{"compound": "TaIrNiZn", "space_group": "I-4m2", "system": "Cu substituting for Ir, 1 in 8", "method": "r2SCAN+rVV10", "DOS within ~0.4 eV of EF [states/eV per atom]": 0.489}
{"compound": "NbMnPt14", "space_group": "P4/mmm, #123", "system": "Pt-site Al (Al_Pt) (site 1 of 5), sublattice concentration 1/28", "method": "r2SCAN", "DOS within ~0.4 eV of EF [states/eV per atom]": 0.845, "spin polarisation in the vicinity of the Fermi level [%]": 3.39, "largest on-site spin moment [Bohr magnetons]": 4.088}
{"compound": "Mg4Rh2PtAu", "space_group": "R-3m, #166", "system": "neutral Pt vacancy (V_Pt), periodic cell with 32 atoms", "method": "LAK", "DOS within ~0.4 eV of EF [states/eV per atom]": 0.242}
{"compound": "HfTi2MoN4", "space_group": "P-3m1", "method": "HSE06", "DOS within ~0.4 eV of EF [states/eV per atom]": 0.317}
{"compound": "AlB2-type YB2", "space_group": "P6/mmm, #191", "system": "B-site O (O_B), sublattice concentration 1/16", "method": "BEEF-vdW", "DOS within ~0.4 eV of EF [states/eV per atom]": 0.279}
{"compound": "NpO", "space_group": "Fm-3m, #225", "method": "LDA+U", "remark": "doubtful", "DOS within ~0.4 eV of EF [states/eV per atom]": 0.785, "spin polarisation in the vicinity of the Fermi level [%]": 45.21}
{"compound": "LaPdGa2Al4", "space_group": "P4/mmm, #123", "system": "neutral Ga vacancy (V_Ga), periodic cell with 32 atoms", "method": "PBEsol", "DOS within ~0.4 eV of EF [states/eV per atom]": 0.289}
{"compound": "In5AlN3As3", "space_group": "Cm, #8", "system": "neutral N vacancy (V_N) (site 2 of 3), periodic cell with 36 atoms", "method": "r2SCAN", "DOS within ~0.4 eV of EF [states/eV per atom]": 0.104}
{"compound": "CaRh2GaSi", "space_group": "I4mm, #107", "system": "Ga-site Sn (Sn_Ga), sublattice concentration 1/5", "method": "PBEsol", "DOS within ~0.4 eV of EF [states/eV per atom]": 0.389}
{"compound": "Zr2PdNi3Al2", "space_group": "P3m1, #156", "system": "neutral antisite Ni on the Al sublattice (Ni_Al) (next to 6 Ni), periodic cell with 32 atoms", "method": "HSE06", "DOS within ~0.4 eV of EF [states/eV per atom]": 0.469}
{"compound": "Ti2MnPt2PdAl2", "space_group": "P-4m2, #115", "system": "neutral Pt vacancy (V_Pt) (next to 4 Al, 4 Mn and 4 Ti), periodic cell with 32 atoms", "method": "r2SCAN", "DOS within ~0.4 eV of EF [states/eV per atom]": 0.484}
{"compound": "Ta4Rh3", "space_group": "P6/mmm, #191", "method": "OFR2", "DOS within ~0.4 eV of EF [states/eV per atom]": 0.767}
{"compound": "Sn6Ge5Si", "space_group": "P3m1, #156", "system": "Ge-site Ga (Ga_Ge) (site 2 of 5), sublattice concentration 1/15", "method": "optPBE-vdW", "DOS within ~0.4 eV of EF [states/eV per atom]": 0.134}
{"compound": "Y2TeSe", "space_group": "R3m, #160", "method": "BEEF-vdW", "remark": "doubtful: the average over energy may be far from the value at the Fermi level itself, and can even change the other way", "DOS within ~0.4 eV of EF [states/eV per atom]": 0.378}
{"compound": "TaNb3As2P2", "space_group": "C2, #5", "method": "rev-vdW-DF2", "DOS within ~0.4 eV of EF [states/eV per atom]": 0.262}
{"compound": "Pd3Au8", "space_group": "C2/m", "method": "HSE06", "DOS within ~0.4 eV of EF [states/eV per atom]": 0.220}
{"compound": "LaPdSi", "space_group": "P213", "system": "Y substituting for La, 1 in 8", "method": "PBEsol", "DOS within ~0.4 eV of EF [states/eV per atom]": 0.541}
{"compound": "TaMo2SnS8", "space_group": "P-6m2", "system": "neutral S vacancy (site 4 of 4), 36-atom cell", "method": "r2SCAN+rVV10", "DOS within ~0.4 eV of EF [states/eV per atom]": 0.127}
{"compound": "La2Ag4ZnAl3", "space_group": "C222, #21", "system": "neutral antisite La on the Al sublattice (La_Al) (5-fold site), periodic cell with 30 atoms", "method": "HSE06", "DOS within ~0.4 eV of EF [states/eV per atom]": 0.508}
{"compound": "MgAg2Sn", "space_group": "P4/mmm, #123", "method": "TM", "DOS within ~0.4 eV of EF [states/eV per atom]": 0.299}
{"compound": "Ca2YAu3", "space_group": "C2/m", "system": "Hf substituting for Y, 1 in 4", "method": "r2SCAN+SOC", "DOS within ~0.4 eV of EF [states/eV per atom]": 0.520}
{"compound": "LaZn4", "space_group": "Cmcm", "system": "neutral La vacancy, 30-atom cell", "method": "HSE06", "DOS within ~0.4 eV of EF [states/eV per atom]": 0.494}
{"compound": "CaMg2Pd9", "space_group": "P4/mmm, #123", "system": "Pd-site Au (Au_Pd) (site 3 of 4), sublattice concentration 1/18", "method": "mBEEF", "DOS within ~0.4 eV of EF [states/eV per atom]": 0.760}
{"compound": "Bi2Te3-type In2Te3", "space_group": "R-3m, #166", "system": "In-site Cu (Cu_In), sublattice concentration 1/14", "method": "HISS", "DOS within ~0.4 eV of EF [states/eV per atom]": 0.303}
{"compound": "Ti2NbCN2", "space_group": "I4/mmm, #139", "system": "neutral C self-interstitial (C_i), periodic cell with 30 atoms", "method": "r2SCAN", "DOS within ~0.4 eV of EF [states/eV per atom]": 0.342}
{"compound": "HfTa2Nb3N6", "space_group": "P-6m2, #187", "system": "neutral C interstitial defect (C_i), periodic cell with 48 atoms", "method": "r2SCAN+SOC", "DOS within ~0.4 eV of EF [states/eV per atom]": 0.218}
{"compound": "NiPdSi2", "space_group": "P4mm", "method": "TM", "DOS within ~0.4 eV of EF [states/eV per atom]": 0.294, "excess enthalpy over a mechanical mixture of Pmmn NiSi and Pmmn PdSi [meV per atom]": 44.33}
{"compound": "D03 Fe3Ga", "space_group": "Fm-3m, #225", "system": "Ga-site Ni (Ni_Ga), 25% Ni-doped", "method": "r2SCAN", "DOS within ~0.4 eV of EF [states/eV per atom]": 0.693, "spin polarisation in the vicinity of the Fermi level [%]": -56.03, "total spin magnetic moment of the cell [Bohr magnetons]": 32.97, "largest on-site spin moment [Bohr magnetons]": 2.850}
{"compound": "Sc2MoAl3", "space_group": "R-3m, #166", "system": "Sc-site Nb (Nb_Sc), sublattice concentration 1/16", "method": "rev-vdW-DF2", "DOS within ~0.4 eV of EF [states/eV per atom]": 0.743}
{"compound": "LaPdAl2Ge", "space_group": "C2, #5", "method": "PBEsol", "remark": "doubtful: it relaxed to a cell whose proportions differ from the given one's by over 8%", "DOS within ~0.4 eV of EF [states/eV per atom]": 0.266}
{"compound": "Mn7Fe", "space_group": "Fm-3m, #225", "system": "Mn-site vanadium (next to 12 Mn), sublattice concentration 1/28", "method": "PBEsol", "DOS within ~0.4 eV of EF [states/eV per atom]": 1.393}
{"compound": "AlB2-type TiB2", "space_group": "P6/mmm", "method": "r2SCAN+SOC", "DOS within ~0.4 eV of EF [states/eV per atom]": 0.131}